Computed values

single layer PbSnSe2 of SnS type (upper: Sn and Se, lower: Pb and Se) (homogeneous ferroelectric switching, lattice constants fixed, s the path length over all atoms) was studied in r²SCAN+rVV10 (remark: not checked against measurements), where its E(s = 0.52 Å) − E_initial equals 5.2 meV per 4-atom cell, its E(s = 0.58 Å) − E_initial equals 1.5 meV per 4-atom cell and its E(s = 0.63 Å) − E_initial equals 0.0 meV per 4-atom cell.